{"formula": "SrMgTiPt2", "sg": "I-4m2", "xc": "HSE06", "elastic stiffness constant C33 [GPa]": 140.4, "elastic stiffness constant C44 [GPa]": 24.34, "Poisson's ratio (Voigt–Reuss–Hill average)": 0.354, "polycrystalline longitudinal sound velocity [km s⁻¹]": 3.892, "isotropic aggregate VS [km s⁻¹]": 1.848, "θD from elastic constants [K]": 223.9}